Q: What does r2SCAN+D3(BJ) give for Ca4H6BrCl (space group C2/m, #12) ((010) biaxial strain, ε = +0.75%)?
A: The lowest optical-branch frequency at the BZ center (negative for an imaginary mode) is 101.0 cm-1, the mean high-frequency relative permittivity is 4.297 and the zero-frequency electronic refractive index (directional average) is 2.073.

Task: estimate the EAM (force field) result for ZrTiTa4Mo6 (space group C2/m, #12) (at a pressure of 2.5 GPa).
Answer: average volume per atom 16.7 Å³ per atom

Q: What does r2SCAN+SOC give for Zr2O (space group Pnnm, #58)?
A: The DOS near E_F (about ±0.2 eV) is 0.402 states/eV per atom.

Q: What does r2SCAN+D3(BJ) give for Al3InPAsSb2 (space group Amm2, #38)?
A: The directionally averaged hole effective mass (harmonic mean) is 0.218 m_e.

Task: estimate the SOGGA result for Ga2AlBN4 (space group P-42m, #111).
Answer: average volume per atom 9.5 Å³ per atom

Task: estimate the HSE06 result for MgSnHg2S4 (space group I-42m, #121).
Answer: average volume per atom 26.8 Å³ per atom

Q: What does PET-MAD-S 1.6 (machine-learned potential) give for cubic perovskite SrSiO3?
A: The orientation-averaged phonon thermal conductivity at room temperature is 16.88 W/(m K) and the mean κ_lat of the monoisotopic crystal at room temperature is 17.00 W/(m K).

Task: estimate the WC result for Mg2BN2I (space group C2/c, #15).
Answer: CBM effective mass 0.28 m_e

Task: estimate the r2SCAN+rVV10 result for NiAs-type TiS.
Answer: computed bandgap 0.00 eV

Task: estimate the HSE06 result for LaCu2Al3 (space group P6/mmm, #191).
Answer: average volume per atom 17.8 Å³ per atom

Task: estimate the PET-OMat-S (machine-learned potential) result for Mn4S3Se (space group Cm, #8) (remark: not the ground state).
Answer: average volume per atom 23.4 Å³ per atom

Q: What does vdW-DF2 give for LaY2LuO6 (space group P3m1, #156) ((0001) biaxial strain, ε = -0.5%) (remark: doubtful: the cell isn't fully relaxed)?
A: The strain energy is 0.649 meV/atom and the mean biaxial stress (tension positive) is -1.208 GPa.